{"formula": "HCOO adsorbed on Ru(0001) precovered with 0.6 cymene per nm²", "case": "1.59 nm² cell, cymene: p-cymene", "xc": "rev-vdW-DF2", "net atoms-in-molecules (AIM) charge of the adsorbate [e]": -0.63, "adsorption-induced work function shift Δφ [eV]": -0.13, "ω_max of the adsorbate (harmonic) [cm^-1]": 2928}
{"formula": "α-quartz SiO2(0001) with 9.7 F per nm² and adsorbed AlCl3", "case": "molecular adsorbate, areal density 0.70 nm⁻²", "xc": "r²SCAN+rVV10", "net QTAIM charge of the adsorbate [e]": 0.05, "vacuum level shift upon adsorption [eV]": 0.57}